Q: What does ωB97M-V/SMD//B3LYP-D4 give for the third transition state in the aqueous cleavage of the B-O bond of B(OH)2-OSi(OH)3 (a cluster model of borosilicate glass) by water (4 further explicit waters, in pure water, associative path; at this point: B-O breaks and 2 H transfers)?
A: The WBI of the B–O bond to the leaving group is 0.55, the q_IAO(central B) is 0.90 e and the leaving-oxygen IAO charge is -0.85 e.